DFT results

Calculations on the Σ35 (513)[11-2] symmetric tilt grain boundary in fcc Cu (pulled along its normal at 0 K with the lateral lattice held, 40-site bicrystal 4.4 Å across at its narrowest with boundaries 12 Å apart) with r2SCAN meta-GGA (remark: not checked against measurements; the boundary rearranged before its highest stress) yield a change in the ideal tensile strength from the perfect crystal's (that being pulled the same way in its smallest cell) of -16.5 %. With GGA-PBEsol, we obtain for the (112)[1-10] symmetric tilt grain boundary in C11b MoSi2 (pulled along its normal at 0 K with the lateral lattice held, 42-site bicrystal 4.5 Å across at its narrowest with boundaries 14 Å apart) (remark: not checked against measurements) a change in the ideal tensile strength from the perfect crystal's (that being pulled the same way in its smallest cell) of -26.1 %.